First-principles data

compound; system; functional; remark; size of the quadrupole coupling C_Q of ¹⁷O, mean over the 4 sites where it's bonded to 1 In, 1 Ga and 1 Zn [MHz]
amorphous indium gallium zinc oxide with an atomic ratio of In:Ga:Zn = 2:1:1; O atom (of those within 4 Å) whose 1s level changes most at interstitial H (charge -1); LAK on r2SCAN geometries; "such values missed their lab check; a learned potential made the glass; some sites aren't minima in HSE06; some sites include a lasting rearrangement of the glass; most sites probably have a lower form"; 4.21